Calculated properties

Formula & Symmetry & Theory & Result \\
\hline
Ti4GeC3 MAX phase & - & r²SCAN & ħω_p,a 3.9 eV; Drude plasma energy ħω_p in the c direction 3.7 eV \\
rhodium germanide & Pnma, #62 & r²SCAN & ħω_p 4.2 eV; square root of the mean-square Fermi velocity 0.47 ×10⁶ m/s; electronic density of states N(EF) for both spin directions 0.45 per eV per atom; electron-phonon coupling strength 0.63; electron–phonon transport coupling constant λtr 0.66; phonon energy at which the cumulative transport electron-phonon coupling reaches half its total 9.9 meV \\
LaAl4 & I4/mmm, #139 & r²SCAN & ħω_p,a 4.9 eV; Drude plasma energy ħω_p in the c direction 5.5 eV \\
Pd2PtAg & Cmmm, #65 & r²SCAN & ħω_p 6.4 eV; square root of the mean-square Fermi velocity 0.49 ×10⁶ m/s; electronic density of states N(EF) for both spin directions 1.02 per eV per atom; electron-phonon coupling strength 0.28; electron–phonon transport coupling constant λtr 0.32; phonon energy at which the cumulative transport electron-phonon coupling reaches half its total 13 meV \\
BaAu2 & P6/mmm, #191 & PBEsol + spin-orbit coupling & ħω_p,a 4.6 eV; Drude plasma energy ħω_p in the c direction 3.2 eV \\
HfPdPtAu & I-4m2, #119 & r²SCAN & ħω_p 4.8 eV; square root of the mean-square Fermi velocity 0.72 ×10⁶ m/s; electronic density of states N(EF) for both spin directions 0.28 per eV per atom; electron-phonon coupling strength 0.16; electron–phonon transport coupling constant λtr 0.17; phonon energy at which the cumulative transport electron-phonon coupling reaches half its total 14 meV \\
La3Mg3Pt2Cu & P-62m, #189 & r²SCAN & ħω_p,a 2.9 eV; Drude plasma energy ħω_p in the c direction 4.4 eV \\
CrB-type scandium monosilicide & - & r²SCAN & ħω_p 4.0 eV; square root of the mean-square Fermi velocity 0.48 ×10⁶ m/s; electronic density of states N(EF) for both spin directions 0.49 per eV per atom; electron-phonon coupling strength 0.24; electron–phonon transport coupling constant λtr 0.27; phonon energy at which the cumulative transport electron-phonon coupling reaches half its total 27 meV \\